First-principles data

bare Pt(111) slab, tetrakis(dimethylamido)hafnium adsorbed on a full inhibitor layer of pyridine (bound by pyridine → C5H4N* + ½ H2; 4.2 per nm²), 1.67 nm² periodic slab, gas held at 10 Pa by transition-state theory on rev-vdW-DF2//r²SCAN+rVV10 (remark: not checked against measurements; with estimated vibrations) → log10(θ) at adsorption-desorption equilibrium for the intact molecule, 250 °C, reactions ignored -10.5
bare Ru(101̄0) slab, tetrakis(dimethylamido)hafnium adsorbed on a full inhibitor layer of aniline (bound by aniline → C6H6N* + ½ H2; 3.3 per nm²), 0.92 nm² periodic slab, gas held at 10 Pa by transition-state theory on r²SCAN+rVV10 (remark: not checked against measurements; crowded by its periodic images; r2SCAN+rVV10's magnetism here may be an artefact; with estimated vibrations) → log10(θ) at adsorption-desorption equilibrium for the intact molecule, 250 °C, reactions ignored -6.3
a-SiO₂ (4.1 OH/nm²), HfCl4 adsorbed on a full inhibitor layer of (dimethylamino)dimethyl(octyl)silane (bound by SiMe2(nOct)(NMe2) + H* → SiC10H23* + C2H7N; 2.8 per nm²), less one molecule per cell,, 1.45 nm² periodic slab, gas held at 10 Pa by transition-state theory on rev-vdW-DF2//r²SCAN+rVV10 (remark: not checked against measurements; one patch of a glass that a learned potential made; the reference layer relaxed to a lower form; the slab has a lower form; with estimated vibrations) → log10(θ) at adsorption-desorption equilibrium for the intact molecule, 250 °C, reactions ignored -6.4
H-passivated Si(100)-2×1 with each dimer atom bonded to one H, bis(acetylacetonato)dioxomolybdenum adsorbed, 2.36 nm² periodic slab, gas held at 10 Pa by transition-state theory on optB88-vdW//r²SCAN+rVV10 (remark: not checked against measurements) → log10(θ) at adsorption-desorption equilibrium for the intact molecule, 250 °C, reactions ignored -5.0